{"formula": "Au₄Pd₄Ta", "sg": "No. 139", "xc": "r2SCAN", "resistivity × MFP, worst axis [×10⁻¹⁶ Ω m²]": 20.7}
{"formula": "In₃AgCa", "sg": "No. 11", "xc": "r2SCAN", "resistivity × MFP, worst axis [×10⁻¹⁶ Ω m²]": 36.3}
{"formula": "Fe₆ScP₄", "sg": "No. 187", "xc": "r2SCAN", "resistivity × MFP, worst axis [×10⁻¹⁶ Ω m²]": 46.9}
{"formula": "Cr₂SrAs₂", "sg": "No. 139", "xc": "r2SCAN", "resistivity × MFP, worst axis [×10⁻¹⁶ Ω m²]": 52.1}
{"formula": "Al₃Zr₂C₄", "sg": "No. 194", "xc": "r2SCAN", "resistivity × MFP, worst axis [×10⁻¹⁶ Ω m²]": 836}
{"formula": "Au₇Ag₄Ge", "sg": "No. 2", "xc": "r2SCAN", "resistivity × MFP, worst axis [×10⁻¹⁶ Ω m²]": 15.4}
{"formula": "GaZnCu₄TiSc", "sg": "No. 123", "xc": "r2SCAN", "resistivity × MFP, worst axis [×10⁻¹⁶ Ω m²]": 14.9}
{"formula": "parkerite-type Bi₂Rh₃Se₂", "xc": "r2SCAN", "resistivity × MFP, worst axis [×10⁻¹⁶ Ω m²]": 53.1}
{"formula": "AlFeMn", "sg": "No. 62", "xc": "r2SCAN", "resistivity × MFP, worst axis [×10⁻¹⁶ Ω m²]": 122}
{"formula": "Sn₂CuNi", "sg": "No. 11", "xc": "r2SCAN", "resistivity × MFP, worst axis [×10⁻¹⁶ Ω m²]": 16.0}
{"formula": "Ga₂PtIrCa", "sg": "No. 129", "xc": "r2SCAN", "resistivity × MFP, worst axis [×10⁻¹⁶ Ω m²]": 22.0}
{"formula": "CuPd₁₄Cr", "sg": "No. 123", "xc": "r2SCAN", "resistivity × MFP, worst axis [×10⁻¹⁶ Ω m²]": 9.06, "spin polarization of the current [%]": 1}
{"formula": "AgPt₂Pd₃", "sg": "No. 123", "xc": "r2SCAN", "resistivity × MFP, worst axis [×10⁻¹⁶ Ω m²]": 12.2, "spin polarization of the current [%]": 9}
{"formula": "WNi2Ir2", "sg": "C2/m", "xc": "r2SCAN", "resistivity × MFP, worst axis [×10⁻¹⁶ Ω m²]": 10.7, "spin polarization of the current [%]": 10}
{"formula": "Am₂MnSbO₇", "sg": "No. 74", "xc": "r2SCAN+U", "resistivity × MFP, worst axis [×10⁻¹⁶ Ω m²]": 107, "spin polarization of the current [%]": 100}
{"formula": "Sc5As2P2", "sg": "Cmce", "xc": "r2SCAN", "resistivity × MFP, worst axis [×10⁻¹⁶ Ω m²]": 32.0, "spin polarization of the current [%]": 14}